Simulation summary

monoclinic FeMnSi2 (P21) | r2SCAN+DMFT at 600 K with a fixed double counting, paramagnetic, from the conductivity under 0.5 eV | DMFT plasma frequency from the optical conductivity below 0.5 eV 2.71 eV
Sc3Ti4N8 (R-3m), double counting: following, bands: r2scan, kelvin: 600, wavelength: 5000 | r2SCAN+DMFT at 600 K with no U on the anions, paramagnetic, from the conductivity under 0.5 eV | DMFT plasma frequency from the optical conductivity below 0.5 eV 3.48 eV
rhombohedral FeMn3Y2 (R-3m), double counting: fixed, bands: r2scan, kelvin: 600, wavelength: 5000 | r2SCAN+DMFT at 600 K with a fixed double counting, paramagnetic, from the conductivity under 0.5 eV | DMFT plasma frequency from the optical conductivity below 0.5 eV 3.95 eV
cubic MnHf (Pm-3m), double counting: fixed, bands: r2scan, kelvin: 600, wavelength: 5000 | r2SCAN+DMFT at 600 K with a fixed double counting, paramagnetic, from the conductivity under 0.5 eV | DMFT plasma frequency from the optical conductivity below 0.5 eV 4.76 eV
tetragonal Co9Fe2Dy (P4/mbm) | r2SCAN+DMFT at 600 K with a fixed double counting, paramagnetic, from the conductivity under 0.5 eV | DMFT plasma frequency from the optical conductivity below 0.5 eV 5.05 eV
SrMnSn (P4/nmm), double counting: fixed, bands: r2scan, kelvin: 600, wavelength: 5000 | r2SCAN+DMFT at 600 K with a fixed double counting, paramagnetic, from the conductivity under 0.5 eV | DMFT plasma frequency from the optical conductivity below 0.5 eV 1.52 eV
orthorhombic Ti2MgN3 (Immm), double counting: following, bands: r2scan, kelvin: 600, wavelength: 5000 | r2SCAN+DMFT at 600 K with no U on the anions, paramagnetic, from the conductivity under 0.5 eV | DMFT plasma frequency from the optical conductivity below 0.5 eV 4.33 eV
Ti2O3 (C2/c), u: 8.0, double counting: following, bands: r2scan, kelvin: 600, wavelength: 633 | r2SCAN+DMFT at 600 K with U = 8 eV and no U on the anions, paramagnetic, from the conductivity under 0.5 eV (remark: as a metal, which may be false) | DMFT plasma frequency from the optical conductivity below 0.5 eV 2.69 eV
trigonal Ti3LaSr2O9 (P-3c1), double counting: following, bands: r2scan, kelvin: 600, wavelength: 5000 | r2SCAN+DMFT at 600 K with no U on the anions, paramagnetic, from the conductivity under 0.5 eV | DMFT plasma frequency from the optical conductivity below 0.5 eV 2.40 eV
rhombohedral Ni9MgGe2AsO16 (R-3m), double counting: following, bands: r2scan, kelvin: 600, wavelength: 5000 | r2SCAN+DMFT at 600 K with no U on the anions, paramagnetic, from the conductivity under 0.5 eV | DMFT plasma frequency from the optical conductivity below 0.5 eV 1.91 eV
orthorhombic Co4CsAs4 (Cmmm), double counting: fixed, bands: r2scan, kelvin: 600, wavelength: 5000 | r2SCAN+DMFT at 600 K with no U on the anions and a fixed double counting, paramagnetic, from the conductivity under 0.5 eV | DMFT plasma frequency from the optical conductivity below 0.5 eV 2.50 eV
Fe3Te (Pmmn), double counting: fixed, bands: r2scan, kelvin: 600, wavelength: 5000 | r2SCAN+DMFT at 600 K with no U on the anions and a fixed double counting, paramagnetic, from the conductivity under 0.5 eV | DMFT plasma frequency from the optical conductivity below 0.5 eV 3.53 eV
Mg3AlHfTi3N8 (R-3m), double counting: following, bands: r2scan, kelvin: 600, wavelength: 5000 | r2SCAN+DMFT at 600 K with no U on the anions, paramagnetic, from the conductivity under 0.5 eV | DMFT plasma frequency from the optical conductivity below 0.5 eV 3.02 eV
Ca4Ti5N9 (C2/m), double counting: following, bands: r2scan, kelvin: 600, wavelength: 5000 | r2SCAN+DMFT at 600 K with no U on the anions, paramagnetic, from the conductivity under 0.5 eV | DMFT plasma frequency from the optical conductivity below 0.5 eV 2.44 eV
LaMoO3 (Cmcm) | r2SCAN+DMFT at 600 K with no U on the anions, paramagnetic, from the conductivity under 0.5 eV (remark: as a metal, which may be false) | DMFT plasma frequency from the optical conductivity below 0.5 eV 0.78 eV
tetragonal TiLaN2 (P4/nmm), double counting: following, bands: r2scan, kelvin: 600, wavelength: 5000 | r2SCAN+DMFT at 600 K with no U on the anions, paramagnetic, from the conductivity under 0.5 eV | DMFT plasma frequency from the optical conductivity below 0.5 eV 3.53 eV
triclinic Ti4Sc7N12 (P-1), double counting: following, bands: r2scan, kelvin: 600, wavelength: 5000 | r2SCAN+DMFT at 600 K with no U on the anions, paramagnetic, from the conductivity under 0.5 eV | DMFT plasma frequency from the optical conductivity below 0.5 eV 2.56 eV
orthorhombic MoMg2N3 (Cmcm), double counting: following, bands: r2scan, kelvin: 600, wavelength: 633 | r2SCAN+DMFT at 600 K with no U on the anions, paramagnetic, from the conductivity under 0.5 eV | DMFT plasma frequency from the optical conductivity below 0.5 eV 2.55 eV
monoclinic Al2Fe2SiTe2 (C2/m) | r2SCAN+DMFT at 600 K with no U on the anions and a fixed double counting, paramagnetic, from the conductivity under 0.5 eV | DMFT plasma frequency from the optical conductivity below 0.5 eV 2.73 eV
CuAu-I-type PdMn, u: 8.0, j: 1.1, double counting: fixed, bands: r2scan, kelvin: 600, wavelength: 5000 | r2SCAN+DMFT at 600 K with U = 8 eV, J = 1.1 eV and a fixed double counting, paramagnetic, from the conductivity under 0.5 eV | DMFT plasma frequency from the optical conductivity below 0.5 eV 4.06 eV
cubic BeMn (Pm-3m), double counting: fixed, bands: r2scan, kelvin: 600, wavelength: 5000 | r2SCAN+DMFT at 600 K with a fixed double counting, paramagnetic, from the conductivity under 0.5 eV | DMFT plasma frequency from the optical conductivity below 0.5 eV 4.51 eV
orthorhombic TaTiO4 (Cmmm), double counting: following, bands: r2scan, kelvin: 600, wavelength: 5000 | r2SCAN+DMFT at 600 K with no U on the anions, paramagnetic, from the conductivity under 0.5 eV | DMFT plasma frequency from the optical conductivity below 0.5 eV 3.00 eV
tetragonal Al2Co3Mn (P4/mmm) | r2SCAN+DMFT at 600 K with a fixed double counting, paramagnetic, from the conductivity under 0.5 eV | DMFT plasma frequency from the optical conductivity below 0.5 eV 3.34 eV
rhombohedral NbCaN2 (R-3m), double counting: following, bands: r2scan, kelvin: 600, wavelength: 633 | r2SCAN+DMFT at 600 K with no U on the anions, paramagnetic, from the conductivity under 0.5 eV | DMFT plasma frequency from the optical conductivity below 0.5 eV 4.59 eV
cubic IrCo3 (Pm-3m) | r2SCAN+DMFT at 600 K with a fixed double counting, paramagnetic, from the conductivity under 0.5 eV | DMFT plasma frequency from the optical conductivity below 0.5 eV 7.24 eV
tetragonal Co2BaGe2 (I4/mmm), double counting: fixed, bands: r2scan, kelvin: 600, wavelength: 5000 | r2SCAN+DMFT at 600 K with a fixed double counting, paramagnetic, from the conductivity under 0.5 eV | DMFT plasma frequency from the optical conductivity below 0.5 eV 3.26 eV
trigonal Al2GaFe2Te2 (P-3m1), double counting: fixed, bands: r2scan, kelvin: 600, wavelength: 5000 | r2SCAN+DMFT at 600 K with no U on the anions and a fixed double counting, paramagnetic, from the conductivity under 0.5 eV | DMFT plasma frequency from the optical conductivity below 0.5 eV 2.27 eV
orthorhombic iron tetraboride, double counting: fixed, bands: r2scan, kelvin: 600, wavelength: 5000 | r2SCAN+DMFT at 600 K with a fixed double counting, paramagnetic, from the conductivity under 0.5 eV | DMFT plasma frequency from the optical conductivity below 0.5 eV 3.47 eV
tetragonal NbO2 (niobium(IV) oxide) (I41/amd), double counting: following, kelvin: 600, wavelength: 633 | r2SCAN+DMFT at 600 K with no U on the anions, paramagnetic, from the conductivity under 0.5 eV | DMFT plasma frequency from the optical conductivity below 0.5 eV 4.74 eV
orthorhombic FeTlO3 (Pnma), double counting: following, bands: pbesol, kelvin: 600, wavelength: 633 | PBEsol+DMFT at 600 K with no U on the anions, paramagnetic, from the conductivity under 0.5 eV (remark: as a metal, which may be false) | DMFT plasma frequency from the optical conductivity below 0.5 eV 1.64 eV
trigonal Ga2Fe6GeAsTe6 (P3m1), double counting: fixed, bands: r2scan, kelvin: 600, wavelength: 5000 | r2SCAN+DMFT at 600 K with no U on the anions and a fixed double counting, paramagnetic, from the conductivity under 0.5 eV | DMFT plasma frequency from the optical conductivity below 0.5 eV 2.40 eV
cubic Mn3LiTe4 (P-43m), double counting: fixed, bands: r2scan, kelvin: 600, wavelength: 5000 | r2SCAN+DMFT at 600 K with no U on the anions and a fixed double counting, paramagnetic, from the conductivity under 0.5 eV | DMFT plasma frequency from the optical conductivity below 0.5 eV 1.85 eV